## Sn₂MgO₃ in Pnma, Sn-on-Mg antisite
DD-RSH-CAM results
(0/2+) CTL above the VBM: 0.85 eV
(0/2+) CTL below the CBM: 1.04 eV